crystal; system; theory; remark; result
aqueous-phase rupture of the Sn–N linkage in SnF3-NHSn(OH)3, a molecular model of surface-oxidised tin nitride, by H2O2 whose O–O bond stays unbroken; plus 3 explicit H2O, etchant conc. 1 M, route beginning with attachment of the incoming group to the metal; LC-ωPBE-D3(BJ)/SMD//B3LYP-D4; "this method missed its lab check; includes the metal's uptake of water; the metal may hold too few waters; forms with a further bridge, which can be much lower, were left out"; "complexation free energy at 25 °C (reactant complex minus separated reactants) -159.5 kJ/mol; ΔG_TS1 relative to the sum of the isolated reactants (Sn–O bond making, T = 25 °C) -114.9 kJ/mol; Gibbs free energy of the first intermediate (bond intact, new non-water ligand on the metal) relative to the separated reactants at 25 °C -161.9 kJ/mol; Gibbs free energy of the second transition state (H transfer) relative to the separated reactants at 25 °C -147.9 kJ/mol; free energy of intermediate 2, with the bond unbroken and a new non-aqua ligand on the metal centre, relative to the isolated reactants at 25 °C -157.5 kJ/mol; ΔG‡ for Sn-N bond cleavage via TS3 measured from the separated reactants at 25 °C -73.2 kJ/mol"
the aqueous cleavage of the Si-H bond of Si(SiH3)3-H (a cluster model of silicon) by water; no further explicit waters, etchant at 1 mol/L, direct path with no adduct; LC-ωPBE-D3(BJ)/SMD//B3LYP-D4; this method missed its lab check; "complexation free energy at 25 °C (reactant complex minus separated reactants) 10.6 kJ/mol; ΔG_TS relative to the free reactants at 25 °C (Si–O formed, Si–H broken, H transferred) 195.0 kJ/mol; G_rel of the product complex (25 °C, reference: infinitely separated reactants) -17.4 kJ/mol"
aqueous cleavage of the Ge-Ge bond of GeH-Ge at a corner of a ten-atom cage cut from germanium and capped with H, as on a (111) face (a cluster model of germanium) by water; microsolvated by 3 additional waters, in pure water, direct adduct-free channel; ωB97M-V/SMD//B3LYP-D4; this method missed its lab check; "complexation free energy at 25 °C (reactant complex minus separated reactants) 14.5 kJ/mol; intermediate free energy referenced to the free reactants (bond broken, entering group bonded to the centre, 25 °C) 153.4 kJ/mol; Gibbs free energy of the second transition state (H transfer) relative to the separated reactants at 25 °C 156.5 kJ/mol; G_rel of the product complex (25 °C, reference: infinitely separated reactants) 49.1 kJ/mol"
the aqueous cleavage of the Ta-N bond of TaO(OH)2-NHTaO(OH)2 (a cluster model of the oxidised surface of a nitride of Ta) by OH⁻; 3 further explicit waters, etchant at 1 mol/L, hydrolysis; PBE0-D3(BJ)/SMD//B3LYP-D4; "this method missed its lab check; includes the metal's uptake of water; the metal may hold too few waters; forms with a further bridge, which can be much lower, were left out"; "complexation free energy at 25 °C (reactant complex minus separated reactants) -142.9 kJ/mol; activation free energy ΔG‡ for breaking the Ta-N bond at 25 °C (referenced to infinitely separated reactants) -105.4 kJ/mol; G_rel of the product complex (25 °C, reference: infinitely separated reactants) -182.9 kJ/mol"
Si-Ge bond oxidation in an aqueous medium with H2O2 as the oxidizing agent (SiGe represented by a SiH2(GeH3)-GeH3 cluster); 1 further explicit water, etchant at 1 mol/L, one-step oxidation; ωB97M-V/SMD//B3LYP-D4; this method missed its lab check; "complexation free energy at 25 °C (reactant complex minus separated reactants) 27.7 kJ/mol; free-energy barrier from the separated reactants for formation of the Si–O and Ge–O bonds with cleavage of the Si–Ge and O–O bonds at 25 °C 139.7 kJ/mol; G_rel of the product complex (25 °C, reference: infinitely separated reactants) -398.1 kJ/mol"
reaction of H2O2 with Sn(OH)2F–OSn(OH)3 (model compound for SnO2) in water that cleaves the Sn–O linkage but not the reagent's O–O bond; plus 3 explicit H2O, etchant conc. 1 M, route beginning with attachment of the incoming group to the metal; ωB97M-V/C-PCM//B3LYP-D4; "this method missed its lab check; includes the metal's uptake of water; the metal may hold too few waters; forms with a further bridge, which can be much lower, were left out"; "complexation free energy at 25 °C (reactant complex minus separated reactants) -94.2 kJ/mol; ΔG_TS1 relative to the sum of the isolated reactants (Sn–O bond making, T = 25 °C) -82.3 kJ/mol; Gibbs free energy of the first intermediate (bond intact, new non-water ligand on the metal) relative to the separated reactants at 25 °C -109.4 kJ/mol; Gibbs free energy of the second transition state (H transfer) relative to the separated reactants at 25 °C -85.8 kJ/mol; free energy of intermediate 2, with the bond unbroken and a new non-aqua ligand on the metal centre, relative to the isolated reactants at 25 °C -117.7 kJ/mol; relative Gibbs energy of TS3 (Sn-O scission and H transfer, 25 °C, separated reactants = 0) -59.1 kJ/mol"
Si-Ge bond oxidation in an aqueous medium with H2O2 as the oxidizing agent (SiGe represented by a SiF3-Ge(GeH3)3 cluster); 3 additional explicit water molecules, 1 M etchant, stepwise oxidation; LC-ωPBE-D3(BJ)/SMD//B3LYP-D4; this method missed its lab check; "complexation free energy at 25 °C (reactant complex minus separated reactants) 34.1 kJ/mol; G_rel of the Si–O bond-forming, H-transfer transition state TS1 (25 °C, zero at separated reactants) 37.7 kJ/mol; G(adduct intermediate) − G(separated reactants) at 25 °C 34.7 kJ/mol; ΔG(TS2) vs. separated reactants (Ge–O forming, Si–Ge and O–O breaking, H transfer, 25 °C) 87.1 kJ/mol; G_rel of the product complex (25 °C, reference: infinitely separated reactants) -426.3 kJ/mol"
the aqueous cleavage of the Si-O bond of Si(CH3)2(OH)-OSiH3 (a cluster model of a low-k organosilicate) by F⁻ with NH4⁺; 3 further explicit waters, etchant at 1 mol/L, its parts already together, associative path; LC-ωPBE-D3(BJ)/SMD//B3LYP-D4; this method missed its lab check; "complexation free energy at 25 °C (reactant complex minus separated reactants) 21.9 kJ/mol; ΔG_TS1 relative to the sum of the isolated reactants (Si–F bond making, T = 25 °C) 70.2 kJ/mol; G(adduct intermediate) − G(separated reactants) at 25 °C 63.7 kJ/mol; ΔG of TS2 vs. separated reactants (Si–O cleavage, 25 °C) 81.1 kJ/mol; G_rel of the product complex (25 °C, reference: infinitely separated reactants) 40.3 kJ/mol"
Si-O scission by HF2⁻(aq) in SiF3-OHf(OH)3 (Hf silicate cluster); 3 added explicit waters, c(etchant) = 1 mol/L, along the associative path; r2SCAN-D4/SMD//B3LYP-D4; "this method missed its lab check; includes the metal's uptake of water; the metal may hold too few waters; forms with a further bridge, which can be much lower, were left out"; "complexation free energy at 25 °C (reactant complex minus separated reactants) -54.3 kJ/mol; ΔG_TS1 relative to the sum of the isolated reactants (Si–F bond making, T = 25 °C) -46.0 kJ/mol; Gibbs free energy of the first intermediate (adduct) relative to the separated reactants at 25 °C -75.9 kJ/mol; free energy of the second transition state (Si–F bond formation and hydrogen transfer) with respect to the isolated reactants at 25 °C -35.1 kJ/mol; ΔG(separated reactants → adduct Int2) at 25 °C -70.0 kJ/mol; Gibbs free energy change at 25 °C from the separated reactants to the third transition state (2 H transfers) -53.2 kJ/mol"
H3PO4-aided Si-O hydrolysis step in aqueous etching of Hf silicate (cluster model SiF3-OHf(OH)3); 3 added explicit waters, c(etchant) = 1 mol/L, along the associative path; ωB97M-V/SMD//B3LYP-D4; "this method missed its lab check; includes the metal's uptake of water; the metal may hold too few waters; forms with a further bridge, which can be much lower, were left out"; "complexation free energy at 25 °C (reactant complex minus separated reactants) -51.5 kJ/mol; Gibbs free energy of the first transition state (Si-O bond formation and 2 H transfers) relative to the separated reactants at 25 °C -37.5 kJ/mol; Gibbs free energy of the first intermediate (adduct) relative to the separated reactants at 25 °C -59.8 kJ/mol; ΔG(separated reactants → adduct Int2) at 25 °C -37.5 kJ/mol; Gibbs energy ΔG of transition state 3 (silicon–oxygen bond formation) at 25 °C with respect to the reactants at infinite separation -24.0 kJ/mol; Int3 adduct free energy vs. free reactants (25 °C) -44.6 kJ/mol"
rupture of the Si–Si bond in SiHF2-SiH3 (a cluster representing silicon) by hydrolysis in aqueous medium with NH3 as promoter; 3 added explicit waters, c(etchant) = 1 mol/L, along the associative path; DLPNO-CCSD(T)/CBS//B3LYP-D4 plus ωB97M-V/SMD solvation; this method missed its lab check; "complexation free energy at 25 °C (reactant complex minus separated reactants) 31.7 kJ/mol; Gibbs free energy of the first transition state (Si-O bond formation and 2 H transfers) relative to the separated reactants at 25 °C 40.0 kJ/mol; Gibbs free energy of the first intermediate (adduct) relative to the separated reactants at 25 °C -11.5 kJ/mol; free energy of the Si–Si cleavage transition state TS2 at 25 °C relative to the reactants at infinite separation 43.5 kJ/mol; Gibbs free energy of the second intermediate (bond cleaved, new group on the central atom) relative to the separated reactants at 25 °C 26.5 kJ/mol; Gibbs free energy change at 25 °C from the separated reactants to the third transition state (2 H transfers) 37.6 kJ/mol"
cleavage of the Cd–S bond by HF in water for the Cd(OH)(H2O)2-SH cluster model of CdS; plus 3 explicit H2O, etchant conc. 1 M, route beginning with attachment of the incoming group to the metal; ωB97M-V/SMD//B3LYP-D4; "this method missed its lab check; includes the metal's uptake of water; the metal may hold too few waters"; "complexation free energy at 25 °C (reactant complex minus separated reactants) -41.2 kJ/mol; ΔG_TS1 relative to the sum of the isolated reactants (Cd–F bond making, T = 25 °C) -29.0 kJ/mol; relative free energy of the pre-cleavage intermediate carrying a new non-aqua ligand on the metal (25 °C, sum of isolated reactants set to zero) -39.5 kJ/mol; ΔG of TS2 vs. separated reactants (Cd–S cleavage, 25 °C) 22.8 kJ/mol; G_rel of the product complex (25 °C, reference: infinitely separated reactants) 11.9 kJ/mol"